crystal, space group, theory, remark, E_f [eV atom⁻¹]
La3Ti2N3O4, #71, DFT (PBE), -, -2.48
Tl3Br2I, #187, MS2, doubtful: it includes the strain energy of another functional's geometry, -0.74
LiInPBr, R3m, DFT-LDA, doubtful: it includes the strain energy of another functional's geometry, -0.79
Zr5CN4, #87, DFT (PBEsol), doubtful: it includes the strain energy of another functional's geometry, -1.79